DFT results

When a surface Ir atom (bonded to 9 Ir, and to O of the adsorbate; 0.1 Å above the adsorbate-free surface's top heavy atom) beside the adsorbed product of the step MoO2Cl* → MoO2* + Cl* (earlier: MoO2Cl2 dissociates at its bond to Cl) on Ir(111) (clean surface) (surface coverage 0.98 nm⁻²) is calculated with r²SCAN+rVV10 (remark: the product may have lower forms), the shortest Ir–Ir bond is 2.66 Å, the d_max(Ir–Ir) is 2.82 Å and the Ir–O bond length to the adsorbate is 2.10 Å.